First-principles data

gas-phase dissociative electron attachment e⁻ + RuMeF3 → RuMeF2 + F⁻
functional: B2GP-PLYP-D3(BJ)//ωB97X-D3(BJ)
remark: not checked against measurements; a ground state's spin is unsure
0 K thermochemical limit for the reaction: -0.16 eV

H atom elimination from Si2H3 upon gas-phase electron capture to leave the SiHSiH⁻ anion, parent molecule: disilenyl radical
functional: r2SCAN-D4//ωB97X-D3(BJ)
remark: not checked against measurements
0 K thermochemical limit for the reaction: 0.99 eV

formation of the VOBr⁺/O⁻ ion pair in electron collisions with free VO2Br molecules
functional: PBE0-D3(BJ)//ωB97X-D3(BJ)
remark: not checked against measurements
0 K thermochemical limit for the reaction: 12.38 eV

the gas-phase dissociative electron attachment e⁻ + SbO2Cl → SbO2⁻ + Cl
functional: r2SCAN-D4//ωB97X-D3(BJ)
remark: not checked against measurements
0 K thermochemical limit for the reaction: -0.82 eV

the gas-phase dissociative ionization e⁻ + Cu(acac)(OH2) → Cu(OH2) + acac⁺ (rearranged) + 2 e⁻, acac: acetylacetonato
functional: r2SCAN-D4//ωB97X-D3(BJ)
remark: not checked against measurements
0 K thermochemical limit for the reaction: 12.36 eV

the gas-phase dissociative ionization e⁻ + AlMe(OSiMe3) → AlMe⁺ + OSiMe3 + 2 e⁻
functional: B2GP-PLYP-D3(BJ)//ωB97X-D3(BJ)
remark: not checked against measurements
0 K thermochemical limit for the reaction: 12.02 eV

gas-phase electron–MoBr(CO)2 collision process yielding the Mo(CO)2⁺ fragment ion, a neutral Br atom and 2 free electrons
functional: r2SCAN-D4//ωB97X-D3(BJ)
remark: not checked against measurements; a ground state's spin is unsure
0 K thermochemical limit for the reaction: 11.07 eV

Br atom elimination from HfClBr2 upon gas-phase electron capture to leave the HfClBr⁻ anion
functional: CCSD(T)//ωB97X-D3(BJ)
remark: not checked against measurements
0 K thermochemical limit for the reaction: 3.02 eV

the gas-phase ion-pair formation e⁻ + AlCl → Al⁺ + Cl⁻ + e⁻
functional: CCSD(T)//ωB97X-D3(BJ)
remark: not checked against measurements
0 K thermochemical limit for the reaction: 7.61 eV

Cl atom elimination from Ge(SiCl3)Cl3 upon gas-phase electron capture to leave the Ge(SiCl3)Cl2⁻ anion
functional: PBE0-D3(BJ)//ωB97X-D3(BJ)
remark: not checked against measurements
0 K thermochemical limit for the reaction: 0.18 eV

electron-induced cleavage of a free SiH(NH2)3 molecule into neutral SiH(NH2)2, the NH2⁺ fragment ion and 2 outgoing electrons
functional: B2GP-PLYP-D3(BJ)//ωB97X-D3(BJ)
remark: not checked against measurements
0 K thermochemical limit for the reaction: 15.76 eV

gas-phase dissociative ionization e⁻ + SiF4(PMe3) → SiF4 + PMe3⁺ + 2 e⁻
functional: r2SCAN-D4//ωB97X-D3(BJ)
remark: not checked against measurements
0 K thermochemical limit for the reaction: 7.80 eV

the gas-phase dissociative electron attachment e⁻ + ZrF4(PH3) → ZrF3(PH3)⁻ + F
functional: B2GP-PLYP-D3(BJ)//ωB97X-D3(BJ)
remark: not checked against measurements; a ground state's spin is unsure
0 K thermochemical limit for the reaction: 6.10 eV

gas-phase dissociative ionization e⁻ + (SiH2O)3 → H5O3Si3⁺ (SMILES O1[SiH]O[SiH2]O[SiH2]1) + H + 2 e⁻, parent molecule: cyclotrisiloxane
functional: CCSD(T)//ωB97X-D3(BJ)
remark: not checked against measurements
0 K thermochemical limit for the reaction: 10.76 eV

the gas-phase ion-pair formation e⁻ + B(CF3) → B⁺ + CF3⁻ + e⁻
functional: CCSD(T)//ωB97X-D3(BJ)
remark: not checked against measurements
0 K thermochemical limit for the reaction: 9.85 eV

the gas-phase dissociative ionization e⁻ + SeBr2 → SeBr⁺ + Br + 2 e⁻
functional: PBE0-D3(BJ)//ωB97X-D3(BJ)
remark: not checked against measurements
0 K thermochemical limit for the reaction: 11.11 eV

the gas-phase dissociative ionization e⁻ + AlMe2(OiPr) → AlMe(OiPr) + CH3⁺ + 2 e⁻
functional: CCSD(T)//ωB97X-D3(BJ)
remark: not checked against measurements
0 K thermochemical limit for the reaction: 13.35 eV

formation of the Zn(CF3)⁺/H⁻ ion pair in electron collisions with free ZnH(CF3) molecules
functional: r2SCAN-D4//ωB97X-D3(BJ)
remark: not checked against measurements
0 K thermochemical limit for the reaction: 10.82 eV

electron-induced cleavage of a free Fe(C4H6)(CO)3 molecule into neutral Fe(C4H6)(CO)2, the CO⁺ fragment ion and 2 outgoing electrons, ligand: butadiene
functional: B2GP-PLYP-D3(BJ)//ωB97X-D3(BJ)
remark: not checked against measurements; the double hybrid and the other functionals disagree; a ground state's spin is unsure; spin-contaminated
0 K thermochemical limit for the reaction: 17.46 eV

F atom elimination from MoF4Cl2 upon gas-phase electron capture to leave the MoF3Cl2⁻ anion
functional: ωB97M-V//ωB97X-D3(BJ)
remark: not checked against measurements
0 K thermochemical limit for the reaction: -0.79 eV

the gas-phase dissociative electron attachment e⁻ + Ti(OtBu)3 → Ti(OtBu)2 + OtBu⁻
functional: r2SCAN-D4//ωB97X-D3(BJ)
remark: not checked against measurements
0 K thermochemical limit for the reaction: 3.01 eV

the gas-phase dissociative ionization e⁻ + GeH3(NEt2) → GeH2(NEt2)⁺ + H + 2 e⁻
functional: r2SCAN-D4//ωB97X-D3(BJ)
remark: not checked against measurements
0 K thermochemical limit for the reaction: 9.56 eV

gas-phase dissociative ionization e⁻ + SiH2(vinyl) → SiH(vinyl) + H⁺ + 2 e⁻
functional: ωB97M-V//ωB97X-D3(BJ)
remark: not checked against measurements
0 K thermochemical limit for the reaction: 16.15 eV

the gas-phase dissociative ionization e⁻ + Mn(CO)3 → Mn(CO)2 + CO⁺ + 2 e⁻
functional: r2SCAN-D4//ωB97X-D3(BJ)
remark: not checked against measurements
0 K thermochemical limit for the reaction: 14.95 eV

gas-phase electron–Ir(O)H2 collision process yielding the Ir(O)H⁺ fragment ion, a neutral H atom and 2 free electrons
functional: CCSD(T)//ωB97X-D3(BJ)
remark: not checked against measurements; some of this molecule's thresholds have a large triples correction
0 K thermochemical limit for the reaction: 12.28 eV

gas-phase dissociative electron attachment e⁻ + MoO2(NMe2)2 → MoO2(NMe2) + NMe2⁻
functional: ωB97M-V//ωB97X-D3(BJ)
remark: not checked against measurements
0 K thermochemical limit for the reaction: 2.78 eV

the gas-phase dissociative electron attachment e⁻ + c-Si5H10 → H9Si5 (SMILES [SiH]1[SiH2][SiH2][SiH2][SiH2]1) + H⁻, parent molecule: cyclopentasilane
functional: B2GP-PLYP-D3(BJ)//ωB97X-D3(BJ)
remark: not checked against measurements
0 K thermochemical limit for the reaction: 3.04 eV

dissociative electron capture by gaseous W(CO)2(NH3) to form the W(CO)2⁻ anion and neutral NH3
functional: PBE0-D3(BJ)//ωB97X-D3(BJ)
remark: not checked against measurements
0 K thermochemical limit for the reaction: -0.11 eV

gas-phase dissociative ionization e⁻ + SiCl2(SMe2) → SiCl(SMe2)⁺ + Cl + 2 e⁻
functional: r2SCAN-D4//ωB97X-D3(BJ)
remark: not checked against measurements
0 K thermochemical limit for the reaction: 10.54 eV

gas-phase dissociative ionization e⁻ + PhSH → C6H5S⁺ (SMILES [S]c1ccccc1) + H + 2 e⁻, parent molecule: benzenethiol
functional: PBE0-D3(BJ)//ωB97X-D3(BJ)
remark: not checked against measurements; a ground state's spin is unsure
0 K thermochemical limit for the reaction: 11.67 eV

dissociative electron capture by gaseous SiH3(NCO) to form the SiH3⁻ anion and neutral NCO
functional: PBE0-D3(BJ)//ωB97X-D3(BJ)
remark: not checked against measurements
0 K thermochemical limit for the reaction: 3.54 eV

gas-phase dissociative ionization e⁻ + SnF4(NMe3) → SnF3(NMe3)⁺ + F + 2 e⁻
functional: PBE0-D3(BJ)//ωB97X-D3(BJ)
remark: not checked against measurements
0 K thermochemical limit for the reaction: 11.83 eV